## monoclinic Y3Ag2Si4 [C2/m, No. 12], neutral Ag monovacancy (V_Ag), 27-atom supercell
r2SCAN meta-GGA results
DOS within ~0.4 eV of EF: 0.341 states/eV per atom

## PtAu3 [P-6m2], Ag substituting for Pt, 1 in 9
HSE06 hybrid DFT results
remark: doubtful
DOS within ~0.4 eV of EF: 0.351 states/eV per atom

## orthorhombic Ti2Ni2GeSi [Pmc2_1, No. 26]
r2SCAN meta-GGA results
DOS within ~0.4 eV of EF: 0.484 states/eV per atom

## TaSnSe4 [C2/m]
r2SCAN+D3(BJ)-ATM results
remark: doubtful: the average over energy may be far from the value at the Fermi level itself, and can even change the other way
DOS within ~0.4 eV of EF: 0.312 states/eV per atom

## TaRu5Al4 [P-1]
r2SCAN meta-GGA results
DOS within ~0.4 eV of EF: 0.575 states/eV per atom

## tetragonal SrMg2Zn2 [I4/mmm, No. 139]
rMS-RPBEl results
DOS within ~0.4 eV of EF: 0.579 states/eV per atom

## monoclinic Pt11Al5 [P2/m, No. 10], neutral Pt monovacancy (V_Pt) (site 5 of 7), 32-atom supercell
r2SCAN meta-GGA results
DOS within ~0.4 eV of EF: 0.356 states/eV per atom

## tetragonal dichromium boride [I4/mcm, No. 140], B-site Cl (Cl_B), 12.5% Cl substitution
HSE06 hybrid DFT results
DOS within ~0.4 eV of EF: 0.498 states/eV per atom

## rhombohedral Nb4GaC2 [R-3m, No. 166]
r2SCAN+SOC results
DOS within ~0.4 eV of EF: 0.424 states/eV per atom

## monoclinic CaAuZn3 [C2/c, No. 15], Au-site Cd (Cd_Au), 1 out of 6
DFT-LDA results
DOS within ~0.4 eV of EF: 0.443 states/eV per atom

## tetragonal HfZrAu2Ge4 [P4mm, No. 99]
HSE06 hybrid DFT results
DOS within ~0.4 eV of EF: 0.349 states/eV per atom

## MnCo2Sn [Fm-3m], Pt substituting for Mn, 1 in 8
DFT (PBEsol) results
remark: doubtful: the average over energy may be far from the value at the Fermi level itself, and can even change the other way
DOS within ~0.4 eV of EF: 0.476 states/eV per atom
spin polarization around the Fermi energy: 22.60 %